Calculated properties

[DFT-PBEsol] BaSrTi2O6 in Fm-3m: ΔE_f = -3.24 eV per atom
[DFT-PBE] Na2Al2SiSb in P4mm: ΔE_f = -0.13 eV per atom
[DFT-PBE] SrMoO2S in P4/mmm (remark: doubtful: it includes the strain energy of another functional's geometry): ΔE_f = -1.81 eV per atom
[PBE+U] Ni2PO5 in I4_1/amd: ΔE_f = -1.86 eV per atom
[PBE+U] CaVOF4 in Fdd2: ΔE_f = -3.41 eV per atom
[DFT (LDA)] AuFeOSe in Cmme (remark: doubtful: it includes the strain energy of another functional's geometry): ΔE_f = -0.29 eV per atom
[DFT-PBEsol] AlRe3 in R-3m: ΔE_f = 0.10 eV per atom
[DFT (r2SCAN)] TaWO4 in Cmmm: ΔE_f = -2.39 eV per atom
[DFT-PBEsol] Bi4SSe5, sheet: ΔE_f = -0.36 eV per atom
[DFT (LDA)] PbSnSSe in Amm2: ΔE_f = -0.46 eV per atom
[DFT-PBEsol] Ti2AuCuSi4 in P-4m2: ΔE_f = -0.48 eV per atom
[PET-OMat-S (machine-learned potential)] YScAlN3 in Imm2: ΔE_f = -1.47 eV per atom